r²SCAN+rVV10 gives monoclinic SrHPO3·H2O in P21/c, No. 14 a maximum phonon frequency of 3448 cm^-1, a highest zone-center longitudinal optical phonon frequency of 3448 cm^-1, an average phonon wavenumber of 814 cm^-1, a Debye temperature from the mean phonon frequency of 1561 K, a width of the largest phonon bandgap of 845 cm^-1 and a ZPVE of 151.4 meV atom⁻¹. DFT-r2SCAN gives tetragonal BaCu2Se2 in I4/mmm, No. 139 a maximum phonon frequency of 183 cm^-1, an average phonon wavenumber of 104 cm^-1, a Debye temperature from the mean phonon frequency of 199 K, a width of the largest phonon bandgap of 0 cm^-1, a ZPVE of 19.3 meV atom⁻¹ and a specific heat at constant volume at 298 K of 0.288 J g⁻¹ K⁻¹. DFT-r2SCAN predicts that rhombohedral ZnAl4As4Se in R3m, No. 160 has a maximum phonon frequency of 397 cm^-1, a highest zone-center longitudinal optical phonon frequency of 397 cm^-1, an average phonon wavenumber of 223 cm^-1, a Debye temperature from the mean phonon frequency of 427 K, a width of the largest phonon bandgap of 68 cm^-1 and a ZPVE of 41.4 meV atom⁻¹. DFT-r2SCAN gives orthorhombic LaTa3O9 in Pnma, No. 62 a maximum phonon frequency of 906 cm^-1, an average phonon wavenumber of 364 cm^-1, a Debye temperature from the mean phonon frequency of 699 K, a width of the largest phonon bandgap of 0 cm^-1, a ZPVE of 67.8 meV atom⁻¹ and a specific heat at constant volume at 298 K of 0.297 J g⁻¹ K⁻¹.